Task: estimate the r2SCAN+rVV10 on rev-vdW-DF2 geometries result for an ordered monolayer of the thiol C11H24S (R-SH → RS* + H*, R = undecyl, H* on a surface anion) on uncoated rutile-phase TiO2(110) (remark: not checked against measurements; sensitive to the slab's thickness; a small difference, which magnifies errors; at one density or more, not every molecule is bonded to the surface; at one density or more, protons moved, so the layer isn't quite the equation's product).
Answer: reaction energy ΔEr per molecule inserted into the monolayer (from 3.49 to 5.23 molecules/nm², negative if downhill) -1.0 eV